Simulation summary

We ran transition-state theory on rev-vdW-DF2//r²SCAN+rVV10 on the reaction NH2* + AcOH → OAc* + NH3 (AcOH = acetic acid) on amorphous Si$_{3}$N$_{4}$ surface with 4.3 NH$_{2}$ nm⁻² and 4.3 NH nm⁻² (1.16 nm² surface unit cell, gas-phase pressure of 10 Pa) (remark: this method missed its lab check on sticking probabilities; an unconfirmed saddle; its edge-sharing tetrahedra may be unusually reactive; one patch of a glass that a learned potential made; the slab has a lower form; with estimated vibrations) and found that its k$_{B}$ T² d ln k/dT for the reaction from the adsorbed state at 250 °C is 0.84 eV, its log10 of the first-order rate constant for reaction of the adsorbed species, in s⁻¹, at 250 °C is 5.2, its lg(k$_{rev}$/s⁻¹), T = 250 °C is 4.8 and its log10 of the reactive sticking probability at 250 °C is -4.7.
We ran r²SCAN on r²SCAN+rVV10 geometries on an F atom (bonded to Cl; one of 2 alike) of intact adsorbed ClF3 on amorphous Al2O3 with 7.2 OH per nm² (coverage 0.90 per nm²) (remark: one small patch, and a learned potential made the glass; the surface is metastable, as it has a lower form; at best metastable, as a reacted form is lower) and found that its F Bader charge (ground state) is -0.45 e and its CLS_max − CLS_min for F 1s over like atoms (initial state) is 0.13 eV.
We ran optB88-vdW//r²SCAN+rVV10 on H2O adsorbed on a full inhibitor layer of trimethoxy(propyl)silane (bound by Si(nPr)(OMe)3 → SiC5H13O2* + CH2O* + ½ H2; 2.0 per nm²) on clean Mo(110) (1.54 nm² supercell) (remark: r2SCAN+rVV10 missed its lab check on layers' densities and losses) and found that its energy of molecular adsorption, with negative values meaning bound is -0.48 eV.
We ran r²SCAN-D4//ωB97X-D3(BJ) on the Y(OH)⁺ + OH⁻ channel in the electron-impact ion-pair dissociation of gas-phase Y(OH)$_{2}$ (remark: not checked against measurements) and found that its 0 K thermochemical limit for the reaction is 9.45 eV.
When an O atom (in OH; bonded to H, and to Si of the surface; donating an H bond to O) of reacted H2O2 (split into CH4O (with CH3 from the slab, with no bond to the surface) and OH (on Si)) on (101) face of alpha-cristobalite SiO$_{2}$ with 2.4 O-bound trimethylsilyl groups and 2.4 OH groups per square nanometre (coverage 0.61 × 10¹⁴ cm⁻²) is calculated with PBEsol ΔSCF on r²SCAN+rVV10 geometries (remark: its lab check passed, but had no case like this; one of several forms of this termination; other products may be lower), the binding energy E$_{b}$ of the oxygen 1s level with respect to the vacuum level of the surface without adsorbates (calibrated to one measured line) is 536.21 eV and the ΔE$_{B}$(O 1s) relative to the substrate line is -1.01 eV.
We ran r²SCAN+rVV10 on bare buckled-dimer Ge(100), p(2×2) cell, following bromine adsorption to 7.8 × 10¹⁴ cm⁻² (1.28 nm² surface cell) (remark: a rebuilt layer, which a real surface needn't reach; from a provisional projection) and found that its arithmetic mean of the Br-Ge ICOHP over added Br atoms bonded to 1 Ge is -5.72 eV and its ICOBI_avg (Br–Ge) for added Br with 1 Br–Ge bonds is 0.91.
We ran r²SCAN-D4//ωB97X-D3(BJ) on the gas-phase dissociative ionization e⁻ + CHBrI → CHI⁺ + Br + 2 e⁻ (remark: not checked against measurements) and found that its 0 K thermochemical limit for the reaction is 11.75 eV.
We ran DFT (r2SCAN) on an O atom (neighbours Ga at 1.84 Å (which has 5 O), Ga at 1.86 Å (4 O), Ga at 1.88 Å (5 O); 2.57 Å from the defect) at interstitial H (charge -1; as H on metal; nearest metals Ga at 1.6 Å, Ga at 2.8 Å, Ga at 2.9 Å, Ga at 3.0 Å and Ga at 3.2 Å) in Ga$_{2}$O$_{3}$ in the amorphous phase (remark: such values missed their lab check; a learned potential made the glass; usually not the lowest form at this charge) and found that its C_Q (e²qQ/h) of ¹⁷O is 3.58 MHz and its quadrupolar asymmetry is 0.12.
We ran hybrid DFT (HSE06) on nitrogen vacancy near the interface of (0001)-oriented GaN with Al$_{2}$O$_{3}$ (in GaN, 0.9 Å from interface 2 (GaN (000$\bar{1}$), N face, against Al$_{2}$O$_{3}$), 1 Al + 3 Ga neighbours) (remark: one site in one model; a metastable level; not converged with the cell's size; this method missed its lab check) and found that its E(+3/+2) − E$_{V}$, with E$_{V}$ of GaN is 0.83 eV, its distance below the GaN CBM of the Fermi level at which charge states +3 and +2 have equal formation energy is 2.38 eV, its (+3/+2) charge transition level above the a-Al$_{2}$O$_{3}$ VBM is 2.28 eV and its (+3/+2) charge transition level below the CBM of amorphous Al$_{2}$O$_{3}$ is 3.16 eV.
We ran hybrid DFT (HSE06) on a substitutional nitrogen impurity (N_O) in an amorphous oxide of In and Zn in the atomic ratio 1:5 (avg. over sites) (remark: a learned potential made the glass; not checked against measurements, and a related check on crystals missed; the RPA puts such levels lower in energy) and found that its (+/−) charge transition level below the CBM is 0.59 eV.
When GaEt3 adsorbed on hydroxylated bixbyite In2O3(111), with 3.4 bridging OH per nm² (molecular adsorbate, areal density 0.56 nm⁻²) is calculated with RPBE-D3//r²SCAN+rVV10 (remark: not checked against measurements; at best metastable, as a reacted form is lower in r2SCAN+rVV10), the adsorption energy (negative if bound) is -1.11 eV.
When gaseous Sc(MeCp) (name: (methylcyclopentadienyl)scandium) is calculated with ωB97M-V//ωB97X-D3(BJ), the Sc 4s AO contribution to the excess-electron MO (optimized anion) is 76 %, the excess-electron orbital weight outside the occupied free-atom shells (relaxed anion) is 21 % and the excess-electron orbital RMS radius (optimised anion) is 2.9 Å.
When an Al atom (bonded to 4 O at 1.70 to 1.80 Å; 2.3 Å from the defect's centre; at the interface) at interstitial H (charge +1; 1.5 Å into the amorphous SiO2 from the interface) in a stack of a-Al$_{2}$O$_{3}$ on a-SiO$_{2}$ is calculated with HSE06 ΔSCF (remark: atoms' shifts narrowly missed their lab check; one small model of the interface; includes a wider rearrangement of the stack; the frozen core made Al's shifts 12% off in test molecules; not converged with the cell's size), the Al 2p chemical shift from the average binding energy in the bulk-like region of the amorphous Al$_{2}$O$_{3}$ in the absence of the defect is 0.59 eV.
We ran rev-vdW-DF2 on the elementary step *WOF$_{4}$ + *AlH$_{3}$ → *AlH$_{3}$F + *WOF$_{3}$ on the W(110) surface (remark: this method missed its lab check) and found that its activation energy E$_{a}$ (reference: reactants adsorbed separately) is 0.40 eV.
When atomic H adsorbed on Rh(111) is calculated with rev-vdW-DF2, the net QTAIM charge on the adsorbate is -0.17 e, the ΔΦ$_{ads}$ at an area of 1.01 nm² per adsorbate is 0.01 eV and the highest unscaled harmonic adsorbate frequency ω$_{max}$ is 1079 cm⁻¹.
We ran rev-vdW-DF2 on the elementary step *NH$_{3}$ → *NH$_{2}$ + *H on the Ni/Si-terminated (010) facet of NiSi in the cell setting with b < a < c (remark: not checked against measurements) and found that its reaction energy with each species adsorbed separately is -0.31 eV.
When the etch step NF3(g) → 2 F (each on 1 Zr) + F (on 2 Zr) + N (on 1 O), which forms NO, where the NO is held as a cation (NF3 breaking its N-F bond) on bare ($\bar{1}$11) surface of monoclinic ZrO$_{2}$ (1.33 nm² surface cell) is calculated with transition-state theory on RPBE//r²SCAN+rVV10 (remark: not checked against measurements), the log10 of the gas-surface reaction rate per open site in s⁻¹ at 1 Torr and 25 °C, gas phase as the initial state is -7.8, the log10 of the gas-surface reaction rate per open site in s⁻¹ at 1 Torr and 250 °C, gas phase as the initial state is -3.8 and the log10 of the gas-surface reaction rate per open site in s⁻¹ at 1 Torr and 600 °C, gas phase as the initial state is -1.4.
We ran r²SCAN-D4//ωB97X-D3(BJ) on gaseous SnHI2 (name: hydridodiiodotin) (remark: not checked against measurements) and found that its IE_v is 8.21 eV, its adiabatic ionisation potential (AIP) is 7.68 eV and its electron affinity E(optimized neutral) − E(optimized anion) is 3.23 eV.
We ran DFT (r2SCAN) on a Zn atom (bonded to 4 O; 2.45 Å from the defect) at an O vacancy (charge +2; the missing O was bonded to 3 In and 1 Zn; nearest metals In at 2.4 Å, Zn at 2.5 Å, In at 2.6 Å, In at 2.6 Å and In at 3.4 Å) in a-In–Ga–Zn–O with cation ratio In:Ga:Zn = 2:1:1 (remark: such values missed their lab check; a learned potential made the glass) and found that its C_Q (e²qQ/h) of ⁶⁷Zn is 20.7 MHz and its quadrupolar asymmetry is 0.81.
We ran r²SCAN on HSE06 geometries on O on C's site in 4H-SiC (P63mc) (4H polytype, charge +1, spin 1/2, on the hexagonal site of C, about Cs symmetry, nucleus: Si with 4 C at 1.87 to 1.89 Å, 2.89 Å from the atom with the most spin, mean of 2 alike) and found that its spin density integrated over the atom's Voronoi cell is 0.027 electrons.
We ran r²SCAN ΔSCF on r²SCAN+rVV10 geometries on a surface O atom (bonded to 2 Ti; level with the surface's top heavy atom; one of 6 alike) of bare anatase-phase TiO$_{2}$ (101) substrate and found that its E$_{B}$(O 1s) (E$_{vac}$ = 0, calibrated to one experimental line) is 535.58 eV, its ΔE$_{B}$(O 1s) relative to the substrate line is 0.00 eV, its O 1s BE shift from the substrate line (initial-state part only) is -0.12 eV and its screening component of the substrate-referenced oxygen 1s binding-energy shift is 0.12 eV.
We ran HSE06 on r²SCAN geometries on ZnO (P63mc) with Mo on 2.78% of the Zn sites (1.2×10²¹ cm⁻³) (periodic array of neutral dopants, at the undoped r2SCAN lattice, site symmetry 3m, no spin-orbit coupling) (remark: this method missed its lab check) and found that its electron optical mass is 0.543 m_0 and its plasma energy E$_{p}$ without background dielectric screening is 2.44 eV.
We ran optB88-vdW//rev-vdW-DF2 on CH$_{2}$CCH$_{2}$ adsorbed on δ-Ni$_{2}$Si(100) (b < a < c setting) with Ni termination (remark: the same calculation in rev-vdW-DF2 missed its lab check) and found that its adsorption energy E$_{ads}$ (negative = bound) is -1.63 eV and its reaction energy of formation from gaseous CH$_{4}$ and gaseous H$_{2}$ is 3.02 eV.
We ran DFT (r2SCAN) on an O atom (bonded to 2 Ga and 2 Zn; 2.53 Å from the defect) at an O vacancy holding two H (charge 0; as two H on metals; the missing O was bonded to 2 Ga and 2 Zn; nearest metals Ga at 1.9 Å, Zn at 2.3 Å, Zn at 2.7 Å, Zn at 3.0 Å and Ga at 3.0 Å) in Ga-Zn-O in the amorphous phase (Ga:Zn at. ratio 1:1) (remark: not checked against measurements; a learned potential made the glass; with the core hole its sign may differ) and found that its O 1s binding energy shift without final-state effects, relative to the O average in the defect-free film is 0.30 eV and its initial-state chemical shift of the O 1s XPS binding energy from the same atom's defect-free value is 0.19 eV.